Calculated properties

When the gas-phase abstraction by CH3 from the ruthenium complex Ru(cymene)(tmm), yielding Ru(cyclo[C(CH(CH2)(CH3))CHCHC(CH3)CHCH])(tmm) and CH4 (cymene: p-cymene, tmm: trimethylenemethane) is calculated with ωB97X-D3(BJ), the Hirshfeld charge on the Ru in the first product is 0.34 e, the C-H distance (new bond in the second product) is 1.10 Å, the C-H Mayer bond order (new bond in the second product) is 1.00 and the Hirshfeld charge on the C in the second product is -0.17 e.